Calculated properties

| Formula | Case | Method | Remark | (+6/+4) charge-state transition level above the valence-band edge of β-Ga2O3 [eV] |
|---|---|---|---|---|
| C on O's site near the interface of amorphous Al2O3 on β-Ga2O3(-201) | 0.8 Å into the β-Ga2O3 from interface 1 | TASK | one site in one model; the defect moves or rebonds away from this site; includes a wider rearrangement of the stack; the same calculation in HSE06 missed its lab check | 1.58 |